First-principles data

r2SCAN+U run on CaTi3(BO3)4 in C2 finished: electron density of states mass = 24 m_e, effective density of conduction states at 300 K = 3e+21 per cm³, distance to the next conduction band of its spin = 0.00 eV, hole density of states mass = 24 m_e, effective density of valence states at 300 K = 3e+21 per cm³, distance to the next valence band of its spin = 0.02 eV